Computed values

Sr$_3$SbBr$_3$ (Pm$\bar{3}$m) by HSEsol => volume 36.8 Å³ per atom
BeAl$_2$O$_4$ (Fd$\bar{3}$m) by DFT-PBE => computed band gap 6.40 eV [expt.: BeAl2O4 (chrysoberyl, Pnma): band gap = 9.0 eV (single crystal)]
Re$_3$Be$_2$Si$_4$ (Immm) by DFT (r2SCAN) => formation energy -0.35 eV per atom
KV$_2$HO$_2$ (P$\bar{3}$m1) by DFT (r2SCAN) => density 4.87 g/cm³, energy above competing phases 103 meV/atom, cohesive energy 4.57 eV/atom, states at Fermi level 0.21 per eV per atom